Computed values

Formula	Method	Remark	Activation energy from the adsorbed reactant [eV]
*CH<sub>3</sub>C(C)C(CH)CH<sub>3</sub> → *CH<sub>3</sub>C(C)C(C)CH<sub>3</sub> + *H over Ru(10-11)	rev-vdW-DF2	this method missed its lab check	0.43
Mo((CH<sub>3</sub>)<sub>3</sub>CN)(N(CH<sub>3</sub>)<sub>2</sub>)* → Mo(N(CH<sub>3</sub>)<sub>2</sub>)* + (CH<sub>3</sub>)<sub>3</sub>CN* on the Mo(321) surface	optB88-vdW//rev-vdW-DF2	the same calculation in rev-vdW-DF2 missed its lab check; a ligand is bound by another atom than usual	0.56